First-principles data

According to r2SCAN, AlN [P6₃mc] (wurtzite structure, in tension along [2-1-13], other stresses relaxed) has a length of the most stretched Al–N bond at 0% tensile strain of 1.899 Å, a length of the most stretched Al–N bond at 1% tensile strain of 1.905 Å, a length of the most stretched Al–N bond at 2.5% tensile strain of 1.914 Å, a length of the most stretched Al–N bond at 5% tensile strain of 1.931 Å, a length of the most stretched Al–N bond at 7.5% tensile strain of 1.950 Å and a length of the most stretched Al–N bond at 10% tensile strain of 1.972 Å.